Task: estimate the optPBE-vdW result for Mn5Fe4Pd (space group P4/mmm).
Answer: energy of formation 0.07 eV/atom

Q: What does DFT-r2SCAN give for Cr2NiZn (space group P4/mmm)?
A: The energy of formation is 0.02 eV/atom.

Q: What does DFT-r2SCAN give for tetragonal Fe₂WCSn (space group P4/mmm)?
A: The energy of formation is 0.24 eV/atom.

Q: What does DFT-HSE06 give for tetragonal ScBiS (space group P4/nmm) (remark: doubtful: it includes the strain energy of another functional's geometry)?
A: The energy of formation is -1.01 eV/atom.